DFT results

Q: What does BEEF-vdW, on RPBE's structures give for intermetallic Co2GaSn(110) surface in Fm-3m, No. 225?
A: The O adsorption energy (BEEF-vdW) is -0.15 eV.

Q: What does BEEF-vdW, on RPBE's structures give for intermetallic TaMo(010) surface in Cmmm, No. 65?
A: The O adsorption energy (BEEF-vdW) is -2.20 eV, the N adsorption energy (BEEF-vdW) is -1.73 eV and the E_ads(N) − E_ads(O) (BEEF-vdW) is 0.47 eV.

Task: estimate the BEEF-vdW, on RPBE's structures result for the (010) surface of NdPt in Cmcm.
Answer: O adsorption energy (BEEF-vdW) -1.47 eV

Task: estimate the BEEF-vdW, on RPBE's structures result for La2NF(0001) surface in R-3m, No. 166.
Answer: O adsorption energy (BEEF-vdW) -2.94 eV

Task: estimate the BEEF-vdW, on RPBE's structures result for the (100) surface of BiPtSe (bismuth platinum selenide) in P213, No. 198.
Answer: O adsorption energy (BEEF-vdW) 1.70 eV, ΔE_OOH* (BEEF-vdW) 3.55 eV and BEEF-vdW adsorption energy of O relative to that of OOH -1.85 eV

Task: estimate the BEEF-vdW, on RPBE's structures result for the (001) surface of ZrVN (zirconium vanadium nitride) in P4/nmm, No. 129 (slab: large).
Answer: O adsorption energy (BEEF-vdW) -0.09 eV

Task: estimate the BEEF-vdW, on RPBE's structures result for the (010) surface of Ti2Ta3B6 (titanium tantalum boride) in Cmmm, No. 65.
Answer: O adsorption energy (BEEF-vdW) -2.38 eV

Q: What does BEEF-vdW, on RPBE's structures give for L12 AlFe3(111) surface?
A: The O adsorption energy (BEEF-vdW) is -0.54 eV.